GGA-PBEsol gives V9Te2Se6 (P1) a mean distance from Te to its 5 nearest neighbours of 2.660 Å.

HSE predicts that C15 LaCo2 has a density of states within about 0.4 eV of the Fermi level of 0.817 states/eV per atom, a spin polarisation near the Fermi level of -54.06 %, a highest zone-centre vibration of the computed cell of 179.8 cm⁻¹ and a largest spin moment on one atom of 1.568 μB.